formula & symmetry & case & functional & result \\
\hline
ordered Sr₀.₅Ca₀.₅ZrO₃ & P4/mmm & - & PBEsol & calculated Eg 3.28 eV \\
half-Heusler YNiBi & F-43m & -1.5% equibiaxial strain in (001) & r2SCAN+rVV10 & lowest zone-centre optic mode frequency (negative when imaginary) 150.6 cm-1 \\